Computed values

| Formula | System | Theory | Remark | ΔEB(Cd 3d) relative to Cd_Ga (q = -1) [eV] |
|---|---|---|---|---|
| GaN | Cd-Sn pair (Cd_Ga–Sn_Ga), charge 0, atom: Cd with 4 N at 2.16 to 2.21 Å, part of the defect | HSE06 ΔSCF on r2SCAN geometries | such values missed their lab check, which had only other elements | 0.47 |